First-principles data

A F–F defect pair (F_O–F_i) in baddeleyite-type hafnia (charge +1, spin 1/2, on the O site with 3 Hf at a mean 2.08 Å, about C1 symmetry, nucleus: Hf with 7 O at 2.06 to 2.20 Å, 2.16 Å from the atom with the most spin) was studied in DD-PBE0 on HSE06 geometries (remark: a lower, rearranged state exists; the isotropic part lacks core polarization), where its isotropic hyperfine coupling constant of ¹⁷⁷Hf equals -18.7 MHz and its axial part (A∥ − A_iso)/2 of the ¹⁷⁷Hf hyperfine tensor equals -0.77 MHz.